one W atom adsorbed on the Cu(110) slab with an applied equibiaxial tensile strain of 1.5% by r2SCAN+rVV10 (remark: the adatom is metastable, as it's lower once it enters or rearranges the surface; functionals disagree on its spin) → distance to the nearest Cu atom (at its lowest site) 2.46 Å, height above the clean surface's outermost atom (at its lowest site) 1.20 Å, Bader charge (at its lowest site) 0.30 e, magnitude of its Hirshfeld spin moment (at its lowest site) 2.83 μB